Computed values

r2SCAN+U run on Co₂AgLiF₈ (Cmmm, no. 65) finished: number of electrons in occupied 4d states per Ag atom = 9.6, centroid of the occupied Ag 4d PDOS (E_VBM = 0) = -1.69 eV, number of electrons in occupied 3d states per Co atom = 6.7, centroid of the occupied Co 3d PDOS (E_VBM = 0) = -5.40 eV, number of electrons in occupied 2p states per F atom = 5.7, centroid of the occupied F 2p PDOS (E_VBM = 0) = -4.23 eV